Computed values

Mo3WS4Se4 [R3m], Sb_Se (next to 3 Mo), 1 in every 8 substituted by SevenNet-l3i5+D3(BJ) (machine-learned potential) -> substitution energy E_sub 1.35 eV
ordered AlP0.25As0.75 [R3m], Se_P, 1 in every 4 substituted by SevenNet-l3i5 (machine-learned potential) -> substitution energy E_sub -0.13 eV
ordered Sn0.0625Ge0.9375 [P3m1], As_Ge (site 5 of 15), 1 in every 45 substituted by r2SCAN -> substitution energy E_sub 0.53 eV
rock-salt NaF [Fm-3m], Cl substituting for F, 1 in 16 by PBEsol -> substitution energy E_sub 2.53 eV
ordered CdSe0.25Te0.75 [R3m], Ag_Cd (site 3 of 4), 1 in every 16 substituted by PET-OMat-S (machine-learned potential) -> substitution energy E_sub 1.05 eV
bismuth scandium oxide (BiScO3) [R3c], Mn_Sc, 1 in every 6 substituted by r2SCAN+rVV10 (remark: doubtful: it includes the strain energy of another functional's geometry) -> substitution energy E_sub 4.61 eV
CaHfAs2 [R-3m], W_Hf, -0.5% biaxial strain in the (0001) plane (cubic {111}), 1 in 7 substituted by PBE (remark: doubtful: it includes the strain energy of another functional's geometry) -> substitution energy E_sub 3.56 eV
ordered Mg0.5Zn0.5Se [P3m1], Ga_Zn, 1 in every 9 substituted by MACE-MPA-0 (machine-learned potential) -> substitution energy E_sub 0.55 eV
HfZrN [Pmn21], C substituting for N, 1 in 8 by MACE-MPA-0 (machine-learned potential) -> substitution energy E_sub 1.76 eV
Ga2AlAs3 [P3m1], Fe_Ga (site 1 of 2), 1 in every 8 substituted by PBE (remark: doubtful) -> substitution energy E_sub 1.81 eV
CdAlGaS4 [P2], Bi_Cd (site 2 of 2), 1 in every 4 substituted by PBE -> substitution energy E_sub 2.32 eV
ordered Sn0.375Si0.625 [P1], Al_Si (site 4 of 5), 1 in every 20 substituted by PBEsol -> substitution energy E_sub -0.45 eV
TaZrCN [P4/mmm], O_N, 1 in every 8 substituted by MACE-MPA-0 (machine-learned potential) -> substitution energy E_sub -1.47 eV
ordered Si2.5Ge1.5C [Cm], Sb_Ge (site 2 of 3), 1 in every 9 substituted by r2SCAN+SOC (remark: doubtful: it includes the strain energy of another functional's geometry) -> substitution energy E_sub 1.38 eV
rhombohedral BFO, Sn_Bi, 1 in every 6 substituted by PBE -> substitution energy E_sub 0.10 eV
WMo3S4Te4 [P3m1], P_S (site 3 of 4), 1 in every 16 substituted by MACE-MPA-0 (machine-learned potential) (remark: doubtful: it includes the strain energy of another functional's geometry) -> substitution energy E_sub 1.39 eV
ordered Si2.5Ge0.5C2 [Cm], Ga_Si (site 2 of 5), 1 in every 15 substituted by rev-vdW-DF2 (remark: doubtful: it includes the strain energy of another functional's geometry) -> substitution energy E_sub 0.25 eV
niobia (Nb2O5) [Pbam], W_Nb, 1 in every 8 substituted by r2SCAN (remark: doubtful) -> substitution energy E_sub 2.68 eV
TiRu3O8 [Cmmm], N substituting for O (site 3 of 3), 1 in 16 by MACE-MPA-0 (machine-learned potential) -> substitution energy E_sub 2.34 eV
MgAg3 [I4/mmm], Cu_Mg, 1 in every 8 substituted by LDA (remark: doubtful: it includes the strain energy of another functional's geometry) -> substitution energy E_sub 1.27 eV
Zn3Al5 [P2/m], Sn substituting for Zn (next to 8 Al and 4 Zn), 1 in 12 by PBEsol (remark: doubtful) -> substitution energy E_sub 0.65 eV
CaSnF6 [R-3], Sb_Sn, 1 in every 4 substituted by SevenNet-l3i5 (machine-learned potential) -> substitution energy E_sub 1.55 eV
ordered PtS1.5Te0.5 [P3m1], As_S (site 2 of 3), 1 in every 12 substituted by rVV10 (remark: doubtful: it includes the strain energy of another functional's geometry) -> substitution energy E_sub 0.37 eV
Ba5Si3 [P4/ncc], Sr_Ba (13-fold site), 1 in every 20 substituted by PBE -> substitution energy E_sub -0.13 eV